According to r²SCAN ΔSCF on r²SCAN+rVV10 geometries, an O atom (in C5H2F6O2; bonded to H and C; donating an H bond to O) of reacted hexafluoroacetylacetone (enol) (inserted into a surface Ge-Si bond) on Si0.5Ge0.5(100) surface with OH bound to the Si atom and H to the Ge atom of each dimer, on alternating sides of the row (at a coverage of 0.82/nm²) (remark: its lab check passed, but had no case like this; one random arrangement of the alloy; other products may be lower) has an O 1s core ionization energy (relative to the vacuum level of the surface with no adsorbate, calibrated using one experimental peak) of 537.82 eV.
At the r²SCAN+rVV10 on r²SCAN geometries level, one impact of a neutral 25 eV Ne atom on fluorinated m-HfO2(-111) slab with F coverage of 18.3 nm⁻² (incidence normal to the surface, impact site 0.1 Å from the uppermost Hf atom, passing 0.54 Å from F sitting 1.8 Å above the top and 0.10 Å from Hf sitting at the top, target at 0 K) (remark: not checked against measurements; one trajectory, not a mean) shows a net energy change of the relaxed slab plus any departed species at rest, relative to the pristine slab and the free projectile of 2.49 eV.